We ran revTPSS on Ru2CeSi2 [I4/mmm, No. 139] and found that its heat of formation is -0.89 eV/atom.
When Cu3Ba4Ge20 [Pm-3n, No. 223] is calculated with revPBE+D3, the heat of formation is -0.29 eV/atom.